| crystal | symmetry | method | result |
|---|---|---|---|
| Sc3HfCu2 | P4mm | r2SCAN | elastic constant C13 63.75 GPa; elastic constant C33 120.3 GPa; elastic constant C44 49.09 GPa; largest spin moment on one atom 0.414 μB; Poisson's ratio (Hill average) 0.283; longitudinal speed of sound in a polycrystal 4.721 km/s |
| Fe2CoPd3 | P4/mmm | PBEsol | elastic constant C13 152.4 GPa; elastic constant C33 296.2 GPa; elastic constant C44 118.3 GPa; largest spin moment on one atom 2.936 μB; Poisson's ratio (Hill average) 0.298; longitudinal speed of sound in a polycrystal 5.592 km/s |
| Ca3Ga2O6 | I4/mmm | PBEsol | elastic constant C13 67.18 GPa; elastic constant C33 235.2 GPa; elastic constant C44 55.25 GPa; Poisson's ratio (Hill average) 0.351 |
| Fe5CoPd2Ni2 | P4/mmm | r2SCAN | elastic constant C13 155.1 GPa; elastic constant C33 264.4 GPa; elastic constant C44 104.1 GPa; largest spin moment on one atom 3.259 μB; Poisson's ratio (Hill average) 0.311 |